DFT results

Within harmonic transition-state theory on optB88-vdW//rev-vdW-DF2, CH2C(O)O(ads) → CHC(O)O(ads) + H(ads) on the Pt(111) surface (remark: the same calculation in rev-vdW-DF2 missed its lab check on barriers) is found to have a log10(k_1/s⁻¹), forward step, T = 200 °C of 7.2, a log10(k_1/s⁻¹), forward step, T = 300 °C of 8.3, a log10(k_1/s⁻¹), forward step, T = 400 °C of 9.1 and a log10 of the reverse rate coefficient in s⁻¹ per surface site at 300 °C, for unit coverages of the reacting species of 7.1.
Within harmonic transition-state theory on rev-vdW-DF2, Hf(NH2)Br2(ad) → Hf(HBr)(NH)Br(ad) on HfN(100) (Hf/N-terminated) (remark: this method missed its lab check on barriers; the path's real top is probably higher; probably too high; only an estimate, as no saddle converged) is found to have a log10(k_1/s⁻¹), forward step, T = 200 °C of -8.4, a log10(k_1/s⁻¹), forward step, T = 300 °C of -4.3, a log10(k_1/s⁻¹), forward step, T = 400 °C of -1.5 and a log10(k_rev/s⁻¹) at 300 °C of 13.1.
Within harmonic transition-state theory on optB88-vdW//rev-vdW-DF2, dissociation of adsorbed SiH2I2 into SiHI2* and H* on Si-terminated MoSi2(112) (tetragonal phase) bearing 4.0 N(CH3)2 per nm² (A = 1.24 nm²) (remark: the same calculation in rev-vdW-DF2 missed its lab check on clean surfaces' barriers) is found to have a log10(k_1/s⁻¹), forward step, T = 200 °C of 2.3, a log10(k_1/s⁻¹), forward step, T = 300 °C of 4.0, a log10(k_1/s⁻¹), forward step, T = 400 °C of 5.2 and a log₁₀ of the reaction probability per gas-surface collision at 300 °C, without blocking by the layer of -8.2.
the reaction Ru(CH2CHCHCH2)(PhEt)* → Ru(CH2CHCCH2)(PhEt)* + H* on Ru(10-15) precovered with 5.9 O per nm² (1.69 nm² cell, PhEt: ethylbenzene) was studied in harmonic transition-state theory on r2SCAN+rVV10//rev-vdW-DF2 (remark: the same calculation in rev-vdW-DF2 missed its lab check on clean surfaces' barriers; the layer rearranges into a higher form than its reference, and a lower one may exist; the search may have missed a lower arrangement of the layer; may be too fast, as any rise to the separated fragments isn't counted), where its log10(k_1/s⁻¹), forward step, T = 200 °C equals 7.6, its log10(k_1/s⁻¹), forward step, T = 300 °C equals 8.5, its log10(k_1/s⁻¹), forward step, T = 400 °C equals 9.2 and its log₁₀ of the reaction probability per gas-surface collision at 300 °C, without blocking by the layer equals 0.0.
the reaction Ir(EtCp)(cod)* → Ir(cyclo[C(CHCH3)CHCHCHCH])(cod)* + H* on Ir(211) precovered with 7.7 CO per nm² (1.82 nm² cell, cod: 1,5-cyclooctadiene) was studied in harmonic transition-state theory on r2SCAN+rVV10//rev-vdW-DF2 (remark: the same calculation in rev-vdW-DF2 missed its lab check on clean surfaces' barriers; may be too fast, as any rise to the separated fragments isn't counted), where its log10(k_1/s⁻¹), forward step, T = 200 °C equals 8.5, its log10(k_1/s⁻¹), forward step, T = 300 °C equals 9.2 and its log10(k_1/s⁻¹), forward step, T = 400 °C equals 9.8.
the reaction MoH2(cyclo[CCHCHCHCH])(Cp)* → MoH2(Cp)* + cyclo[CCHCHCHCH]* on Mo(111) was studied in harmonic transition-state theory on rev-vdW-DF2 (remark: this method missed its lab check on barriers; an adsorbate's ring lies on the surface, and has nearly left its metal), where its log10(k_1/s⁻¹), forward step, T = 200 °C equals 7.3, its log10(k_1/s⁻¹), forward step, T = 300 °C equals 8.3 and its log10(k_1/s⁻¹), forward step, T = 400 °C equals 9.0.
the reaction CoCp(CO)2* → CoCp(CO)* + CO* on Si-terminated CoSi2(111) precovered with 16.1 Si per nm² (A = 1.49 nm²) was studied in harmonic transition-state theory on rev-vdW-DF2 (remark: this method missed its lab check on clean surfaces' barriers; may be too fast, as any rise to the separated fragments isn't counted), where its log10(k_1/s⁻¹), forward step, T = 200 °C equals 4.6, its log10(k_1/s⁻¹), forward step, T = 300 °C equals 6.2, its log10(k_1/s⁻¹), forward step, T = 400 °C equals 7.3 and its log₁₀ of the surface reaction probability per collision from the gas phase at 300 °C equals -4.8.
Al(C5H5)Cl2* → AlCl2* + C5H5* over Al/Rh-terminated RhAl(110) was studied in harmonic transition-state theory on r2SCAN+rVV10//rev-vdW-DF2 (remark: the same calculation in rev-vdW-DF2 missed its lab check on barriers; an adsorbate's ring lies on the surface, and has nearly left its metal), where its log10(k_1/s⁻¹), forward step, T = 200 °C equals 8.9, its log10(k_1/s⁻¹), forward step, T = 300 °C equals 9.7 and its log10(k_1/s⁻¹), forward step, T = 400 °C equals 10.2.
the reaction SiH3Cl* → SiH2Cl* + H* on Si-terminated MnP-type RhSi(011) (axes b < a < c) precovered with 4.4 PF3 per nm² (A = 1.58 nm²) was studied in harmonic transition-state theory on rev-vdW-DF2 (remark: this method missed its lab check on clean surfaces' barriers; an adsorbed state may be short-lived), where its log10(k_1/s⁻¹), forward step, T = 200 °C equals 9.4, its log10(k_1/s⁻¹), forward step, T = 300 °C equals 9.7 and its log10(k_1/s⁻¹), forward step, T = 400 °C equals 9.8.
the reaction Rh(CH2CHCH2)3* → Rh(CH2CHCH2)2(CH2CHCH)* + H* on Rh(111) precovered with 7.6 CO per nm² (1.57 nm² cell) was studied in harmonic transition-state theory on optB88-vdW//rev-vdW-DF2 (remark: the same calculation in rev-vdW-DF2 missed its lab check on clean surfaces' barriers; an adsorbed state may be short-lived; may be too fast, as any rise to the separated fragments isn't counted), where its log10(k_1/s⁻¹), forward step, T = 200 °C equals 7.8, its log10(k_1/s⁻¹), forward step, T = 300 °C equals 8.8 and its log10(k_1/s⁻¹), forward step, T = 400 °C equals 9.5.
Within harmonic transition-state theory on optB88-vdW//rev-vdW-DF2, the reaction SiClOCH3* → SiOCH3* + Cl* on Si-terminated HfSi(210) (axes b < c < a) (remark: the same calculation in rev-vdW-DF2 missed its lab check on barriers) is found to have a log10(k_1/s⁻¹), forward step, T = 200 °C of 12.5, a log10(k_1/s⁻¹), forward step, T = 300 °C of 12.6, a log10(k_1/s⁻¹), forward step, T = 400 °C of 12.6 and a log10 of the reverse rate coefficient in s⁻¹ per surface site at 300 °C, for unit coverages of the reacting species of 10.0.
the reaction CH3NC(CH3)N* → CH3NC(CH2)N* + H* on Al-terminated NiAl(100) was studied in harmonic transition-state theory on optB88-vdW//rev-vdW-DF2 (remark: the same calculation in rev-vdW-DF2 missed its lab check on barriers), where its log10(k_1/s⁻¹), forward step, T = 200 °C equals 2.5, its log10(k_1/s⁻¹), forward step, T = 300 °C equals 4.2, its log10(k_1/s⁻¹), forward step, T = 400 °C equals 5.4 and its log10 of the reverse rate coefficient in s⁻¹ per surface site at 300 °C, for unit coverages of the reacting species equals -1.2.
Within harmonic transition-state theory on rev-vdW-DF2, the reaction Ti(CH3CH(CH3)O)4* → Ti(CH3CH(CH2)O)(CH3CH(CH3)O)3* + H* on Si/Ti-terminated C54-TiSi2(131) (axes a < b < c) (remark: this method missed its lab check on barriers) is found to have a log10(k_1/s⁻¹), forward step, T = 200 °C of -0.8, a log10(k_1/s⁻¹), forward step, T = 300 °C of 1.5, a log10(k_1/s⁻¹), forward step, T = 400 °C of 3.1, a log10 of the reverse rate coefficient in s⁻¹ per surface site at 300 °C, for unit coverages of the reacting species of 3.5 and a log₁₀ of the surface reaction probability per collision from the gas phase at 300 °C of 0.0.
Within harmonic transition-state theory on RPBE//rev-vdW-DF2, the reaction Ti(N(CH3)2)4* + H* → Ti(N(CH3)2)3* + HN(CH3)2* on Si/Ti-terminated Ti5Si3(0001) (remark: the program warned about an electronic state; an H atom lies under the surface at this top, so a lower path may exist; a much lower path may exist; only an estimate, as no saddle converged) is found to have a log10(k_f/s⁻¹) at 200 °C, per site at unit coverages of -7.6, a log10(k_f/s⁻¹) at 300 °C, per site at unit coverages of -3.9, a log10(k_f/s⁻¹) at 400 °C, per site at unit coverages of -1.3 and a log10 of the reverse rate coefficient in s⁻¹ per surface site at 300 °C, for unit coverages of the reacting species of -2.8.
the reaction NH3* + F* → NH2* + HF* on Al-terminated D023-ZrAl3(110) was studied in harmonic transition-state theory on RPBE//rev-vdW-DF2 (remark: a lower minimum lies just before the saddle), where its log10(k_f/s⁻¹) at 200 °C, per site at unit coverages equals -3.4, its log10(k_f/s⁻¹) at 300 °C, per site at unit coverages equals -0.6 and its log10(k_f/s⁻¹) at 400 °C, per site at unit coverages equals 1.3.
the reaction ScCp2* + H* → Sc(Cp)* + CpH* on Sc/Si-terminated ScSi(010) (axes c < a < b) was studied in harmonic transition-state theory on rev-vdW-DF2 (remark: this method missed its lab check on barriers; the path's real top is probably higher; only an estimate, as no saddle converged), where its log10(k_f/s⁻¹) at 200 °C, per site at unit coverages equals -13.7, its log10(k_f/s⁻¹) at 300 °C, per site at unit coverages equals -9.0, its log10(k_f/s⁻¹) at 400 °C, per site at unit coverages equals -5.6 and its log10 of the reverse rate coefficient in s⁻¹ per surface site at 300 °C, for unit coverages of the reacting species equals 6.8.
Within harmonic transition-state theory on RPBE//rev-vdW-DF2, CHCN* → CH* + CN* on Al/Ru-terminated RuAl(110) is found to have a log10(k_1/s⁻¹), forward step, T = 200 °C of 8.1, a log10(k_1/s⁻¹), forward step, T = 300 °C of 9.0, a log10(k_1/s⁻¹), forward step, T = 400 °C of 9.7 and a log10 of the reverse rate coefficient in s⁻¹ per surface site at 300 °C, for unit coverages of the reacting species of 1.0.
Within harmonic transition-state theory on RPBE//rev-vdW-DF2, Ta(NH2)Br5* isomerization to Ta(HBr)(NH)Br4* on ε-TaN(10-11) (N termination) (remark: only an estimate, as no saddle converged) is found to have a log10(k_1/s⁻¹), forward step, T = 200 °C of -1.5, a log10(k_1/s⁻¹), forward step, T = 300 °C of 1.2 and a log10(k_1/s⁻¹), forward step, T = 400 °C of 3.1.
H transfer from adsorbed CH3C to the Ni/Si-terminated NiSi(010) surface (unit cell with b < a < c) to give CH2C* and H* was studied in harmonic transition-state theory on optB88-vdW//rev-vdW-DF2 (remark: the same calculation in rev-vdW-DF2 missed its lab check on barriers), where its log10(k_1/s⁻¹), forward step, T = 200 °C equals 6.8, its log10(k_1/s⁻¹), forward step, T = 300 °C equals 7.8, its log10(k_1/s⁻¹), forward step, T = 400 °C equals 8.5 and its log10 of the reverse rate coefficient in s⁻¹ per surface site at 300 °C, for unit coverages of the reacting species equals 6.0.
Within harmonic transition-state theory on optB88-vdW//rev-vdW-DF2, the reaction Al(C2H5)2(hfac)* → Al(C2H5)2* + hfac* on Al/Cu-terminated θ-CuAl2(101) (hfac: hexafluoroacetylacetonate) (remark: the same calculation in rev-vdW-DF2 missed its lab check on barriers; the path may rise further; only an estimate, as no saddle converged) is found to have a log10(k_1/s⁻¹), forward step, T = 200 °C of 2.9, a log10(k_1/s⁻¹), forward step, T = 300 °C of 4.7, a log10(k_1/s⁻¹), forward step, T = 400 °C of 5.9 and a log₁₀ of the surface reaction probability per collision from the gas phase at 300 °C of 0.0.
the reaction Sc(MeCp)3* → Sc(cyclo[C(CH2)CHCHCHCH])(MeCp)2* + H* on Al/Sc-terminated Al3Sc(111) precovered with 6.9 CH3 per nm² (A = 2.03 nm²) was studied in harmonic transition-state theory on r2SCAN+rVV10//rev-vdW-DF2 (remark: the same calculation in rev-vdW-DF2 missed its lab check on clean surfaces' barriers; the surface itself rearranges; the layer rearranges into a higher form than its reference, and a lower one may exist; may be too fast, as any rise to the separated fragments isn't counted), where its log10(k_1/s⁻¹), forward step, T = 200 °C equals -1.9, its log10(k_1/s⁻¹), forward step, T = 300 °C equals 0.5, its log10(k_1/s⁻¹), forward step, T = 400 °C equals 2.2 and its log₁₀ of the reaction probability per gas-surface collision at 300 °C, without blocking by the layer equals -13.3.
Within harmonic transition-state theory on r2SCAN+rVV10//rev-vdW-DF2, Al(C2H5)F_ads → Al(C2H5)_ads + F_ads on aluminum-terminated Ni2Al3(10-11) (remark: the same calculation in rev-vdW-DF2 missed its lab check on barriers) is found to have a log10(k_1/s⁻¹), forward step, T = 200 °C of 10.2, a log10(k_1/s⁻¹), forward step, T = 300 °C of 10.6, a log10(k_1/s⁻¹), forward step, T = 400 °C of 10.9 and a log10 of the reverse rate coefficient in s⁻¹ per surface site at 300 °C, for unit coverages of the reacting species of 8.4.
SiH3Cl* scission to SiH2Cl* + H* on Si-terminated PtSi (011) (axis convention b < a < c) precovered by 5.1 F nm⁻² (A = 1.58 nm²) was studied in harmonic transition-state theory on rev-vdW-DF2 (remark: this method missed its lab check on clean surfaces' barriers), where its log10(k_1/s⁻¹), forward step, T = 200 °C equals 4.7, its log10(k_1/s⁻¹), forward step, T = 300 °C equals 6.1 and its log10(k_1/s⁻¹), forward step, T = 400 °C equals 7.1.
the reaction SiH2I2* → SiHI2* + H* on Co/Si-terminated CoSi(100) precovered with 13.7 Si per nm² (1.17 nm² cell) was studied in harmonic transition-state theory on r2SCAN+rVV10//rev-vdW-DF2 (remark: the same calculation in rev-vdW-DF2 missed its lab check on clean surfaces' barriers; the slab's lower magnetic state isn't used), where its log10(k_1/s⁻¹), forward step, T = 200 °C equals 8.9, its log10(k_1/s⁻¹), forward step, T = 300 °C equals 9.6, its log10(k_1/s⁻¹), forward step, T = 400 °C equals 10.0, its log10 of the reverse rate coefficient in s⁻¹ per surface site at 300 °C, for unit coverages of the reacting species equals 0.5 and its log₁₀ of the surface reaction probability per collision from the gas phase at 300 °C equals -2.2.
Within harmonic transition-state theory on RPBE//rev-vdW-DF2, TaBr5(a) → TaBr4(a) + Br(a) on Si-terminated TaSi2(10-12) predosed to a coverage of 7.9 Cl atoms/nm² (A = 1.53 nm²) (remark: the surface itself rearranges; the layer rearranges into a lower form than its reference; counts from the reactant's rearranged layer; the top may be too high, as its layer is in a higher form than the reactant's; may include a further rebuilding of the surface; may be too fast, as any rise to the separated fragments isn't counted; the reactant is unbound in this method, so this means little) is found to have a log10(k_1/s⁻¹), forward step, T = 200 °C of -1.1, a log10(k_1/s⁻¹), forward step, T = 300 °C of 1.3 and a log10(k_1/s⁻¹), forward step, T = 400 °C of 3.0.